DFT results

ωB97X-D3(BJ) gives the gas-phase protolysis Ir(CH2CHCHCH2)Cp + HCOOH → Ir(CH2CHCHCH2)(HCOO) + CpH a Ir-C distance (reacting bond in the first reactant) of 2.19 Å, a Ir-C Mayer bond order (reacting bond in the first reactant) of 2.16, a Hirshfeld charge on the Ir in the first reactant of 0.15 e, a H-O distance (reacting bond in the second reactant) of 0.97 Å and a H-O Mayer bond order (reacting bond in the second reactant) of 0.95.
ωB97X-D3(BJ) predicts that the gas-phase silylation Ir(EtCp)(CO)2 + SiH4 → Ir(SiH3)(CO)2 + EtCpH (EtCpH: 1-ethylcyclopentadiene) has a Ir-C distance (reacting bond in the first reactant) of 2.23 Å, a Ir-C Mayer bond order (reacting bond in the first reactant) of 1.79, a Hirshfeld charge on the Ir in the first reactant of 0.04 e, a H-Si distance (reacting bond in the second reactant) of 1.48 Å and a H-Si Mayer bond order (reacting bond in the second reactant) of 0.96.